Computed values

HSE06 predicts that a (0 1 0)-oriented surface of ZnCdMgTe3 (Imm2, No. 44) (6.7 Å film) has a calculated band gap of 2.57 eV.
PBEsol+DMFT gives the (0001) surface of Ta2Co3Au2 (R-3m) (13.3 Å film) a calculated band gap of 0.00 eV.
PBEsol gives a (11-20)-oriented surface of MnKSbI6 (P312, No. 149) (7.6 Å film) a calculated band gap of 1.76 eV.
HSE06 gives a (001) surface slab of Sn2In2Mg5 (about 12 Å thick (on the ordered crystal's own axes), with Al for the outermost In) a calculated band gap of 0.00 eV.
DD-RSH-CAM gives Y2Si2O7 (P43212) a calculated band gap of 9.01 eV.
As measured, bulk Se0.5Te0.5 (alloy, P3121) has an optical gap of 0.75 eV (approximate, nominal composition, optical absorption). HSE06 predicts that a (0 0 1)-oriented surface of TeSe (P212121, No. 19) (5.6 Å film) has a calculated band gap of 1.57 eV.
r²SCAN predicts that the (010) surface of CsInBr3 (P-1) (7.5 Å film) has a calculated band gap of 3.28 eV.
LDA gives Zr2AuGe2 (P4/mbm) a calculated band gap of 0.00 eV.
HISS predicts that a (0 1 0)-oriented surface of GaInSe3 (Cc, No. 9) (11.9 Å film) has a calculated band gap of 2.47 eV.
LDA gives RuNb2 (Fmmm, No. 69) a calculated band gap of 0.00 eV.
HSE06 gives BiRhSe (P213, No. 198) a calculated band gap of 0.68 eV.
HSE06 predicts that the (100) surface of GaB2P3 (Imm2) (5.1 Å film) has a calculated band gap of 0.57 eV.
AM05 predicts that Lu8CNO6 (Fm-3m, No. 225) has a calculated band gap of 0.00 eV.
HSE06 predicts that the (010) surface of La3PtCu (C2/m) (8.1 Å film) has a calculated band gap of 0.00 eV.
PBEsol gives the (11-20) surface of Hf3C2 (R-3m) (4.9 Å film) a calculated band gap of 0.00 eV.
r²SCAN gives a (1 0 0)-oriented surface of VZrSb (I4/mmm, No. 139) (8.0 Å film) a calculated band gap of 0.00 eV.